When Ruddlesden-Popper strontium orthotitanate(100) [I4/mmm] (5.8 Å thick film) is calculated with r²SCAN, the ionisation energy is 3.97 eV.